Simulation summary

WC predicts that a (100)-oriented film of Pt3Nb (about 9 Å thick, with Au for the outermost Pt) has a work function of 4.96 eV.
HSE06 gives the (11-20) surface of UPt (R-3m) (5.7 Å film) a work function of 3.48 eV.
WC gives the (100) GaPd7As2 surface (I4/mmm, No. 139) (7.9 Å film) a work function of 4.55 eV.
HSE06 gives the (110) CuCoTi2 surface (Fm-3m, No. 225) (8.4 Å film) a work function of 4.24 eV.
HSE06 predicts that the (100) Ni2YLa2B2N3 surface (I4/mmm, No. 139) (3.6 Å film) has a work function of 2.65 eV.
rVV10 gives a nanosheet of CuNiS4 (C2/c, No. 15) (1 layer) a work function of 5.18 eV.
r2SCAN gives the (111) Cd3Ni surface (Pm-3m, No. 221) (4.7 Å film) a work function of 4.15 eV.
SG4 gives the (100) SnNiRhLaSb surface (P4/nmm, No. 129) (4.4 Å film) a work function of 3.78 eV.